DFT results

- tungsten telluride (WTe$_{2}$), two-dimensional structure: GGA-PBEsol mean distance to the nearest neighbour 2.708 Å, height between the outermost atoms 3.622 Å, lattice constant a 3.488 Å, mean distance from the W site to its 6 nearest neighbours 2.708 Å
- In2PAs in P-4m2, +2.4% biaxial strain in the (001) plane: PET-MAD-S 1.6+D3(BJ) (machine-learned potential) energy relative to the unstrained cell 6.792 meV/atom, mean in-plane stress, positive in tension 1.706 GPa
- Ge$_{3}$MnTe$_{4}$ in #65: GGA-PBE density 6.154 g/cm³, mean distance to the nearest neighbour 2.944 Å, lattice constant a 8.424 Å, lattice constant b 11.90 Å, lattice constant c 4.218 Å, mean distance from the Mn site to its 6 nearest neighbours 2.919 Å
- IrMo$_{3}$O$_{8}$ in #148: GGA-PBE net moment 0.38 μB/atom
- AlCu$_{2}$GaO$_{4}$ in #44: SevenNet-0 (machine-learned potential) volume 10.8 Å³/atom
- P$_{3}$TlY$_{2}$ in #187: GGA-PBEsol density 5.809 g/cm³, mean distance to the nearest neighbour 2.803 Å, lattice constant a 3.943 Å, lattice constant c 10.09 Å, mean distance from the Tl site to its 6 nearest neighbours 2.855 Å
- MnO$_{3}$Ru in #161, (0001) biaxial strain, ε = +1%: GGA-PBE volume 10.4 Å³/atom
- HgZnS2 in P3m1: PET-OMAD-S+D3(BJ) (machine-learned potential) elastic constant C44 18.89 GPa
- BaHf$_{2}$O$_{6}$Pb in #25: MACE-MPA-0 (machine-learned potential) volume 14.8 Å³/atom
- Mo$_{2}$S$_{3}$Se in #31: PET-MAD-S 1.6+D3(BJ) (machine-learned potential) energy relative to the Pmm2 order -1.086 meV/atom
- COPbZr in #156: rSCAN calculated smallest direct gap 0.544 eV
- Ag$_{2}$Mg in #71, uniaxial [001] strain of -2.25%: PET-MAD-S 1.6 (machine-learned potential) lowest optical phonon at the zone centre (negative if imaginary) 103.5 cm⁻¹